Calculated properties

1. NiSi (space group Pnma, orthorhombic), MnP-type structure, axes b < a < c, in biaxial tension in (010), equal strains in the plane, free along its normal: DFT-r2SCAN Ni–Ni bond length (most elongated bond, biaxial strain ε = 0%) 2.644 Å, Ni–Ni bond length (most elongated bond, biaxial strain ε = 0.8%) 2.664 Å, Ni–Ni bond length (most elongated bond, biaxial strain ε = 2%) 2.694 Å, Ni–Ni bond length (most elongated bond, biaxial strain ε = 2.5%) 2.707 Å, Ni–Ni bond length (most elongated bond, biaxial strain ε = 2.8%) 2.713 Å, Ni–Ni bond length (most elongated bond, biaxial strain ε = 3%) 2.720 Å